r2SCAN meta-GGA gives Mg3Rh4Sn4 [Immm, No. 71] a theoretical Eg (with SOC) of 0.00 eV.

r²SCAN+rVV10 predicts that Cd(O2)Cl2 [C2/m, No. 12] has a conduction-band effective mass of 10.00 m_0.